SnSi2O6 (C222), pressure: 7.5 GPa by DFT-PBE => average volume per atom 15.0 Å^3/atom
ZnS (R3m) by DFT-PBE => cell parameter a 3.848 Å, lattice constant c 37.79 Å, ρ 4.006 g/cc, average nearest-neighbor distance 2.358 Å, shortest S–X distance (X in the first shell) 2.357 Å, distance from S to its farthest first-shell neighbor 2.362 Å; vs expt.: a = 3.82, c = 37.44 Å (12R, hexagonal axes); ZnS (α, P63mc): density = 3.98 g/cm³ (300 K)